Simulation summary

optB88-vdW run on MAX-phase V2CGe finished: electronic density of states near the Fermi level (within about 0.4 eV) = 0.672 states/eV per atom
v2-sregTM run on NiPt3Fe2 (P4/mmm, #123) finished: magnetic moment per atom = 1.30 Bohr magnetons per atom
r2SCAN run on CdPbAs2 (I-42d) finished: calculated density = 6.494 g/cc, mean NN distance = 2.676 angstrom, lattice parameter a = 6.221 angstrom, lattice parameter c = 12.41 angstrom, average distance from As to its 4 nearest neighbors = 2.692 angstrom
HSE06 run on Ni2YB2C (I4/mmm, #139) finished: electronic density of states near the Fermi level (within about 0.4 eV) = 0.287 states/eV per atom
N12 run on ZrHfCS (P-6m2, #187) finished: electronic density of states near the Fermi level (within about 0.4 eV) = 0.207 states/eV per atom
PET-OMat-S (machine-learned potential) run on InFeCrY2 (Pmmm, #47), 1/1 superlattice finished: formation energy = -0.09 eV atom⁻¹
LDA run on Cu2NiCoNbTi (P3m1, #156), 1/1 superlattice finished: electronic density of states near the Fermi level (within about 0.4 eV) = 0.845 states/eV per atom
r²SCAN+D4 run on Po2Bi2S, 2D form, bilayer, one layer rotated by 180°, Po directly above Po finished: EA = 4.29 eV
LDA run on Sn2In2Ir (P4/nbm, #125), 2/2 superlattice (remark: doubtful: it includes the strain energy of another functional's geometry) finished: formation energy = -0.16 eV atom⁻¹
PBEsol run on SnIr4Zr2Si (C2/m, #12), 2/2 superlattice finished: electronic density of states near the Fermi level (within about 0.4 eV) = 0.547 states/eV per atom
HLE17 run on VTaTiZrN2 (Pma2, #28), 2/2 superlattice finished: electronic density of states near the Fermi level (within about 0.4 eV) = 0.550 states/eV per atom
r2SCAN run on Pb3NBi (P6_3/mmc, #194) finished: volume = 26.3 Å3/atom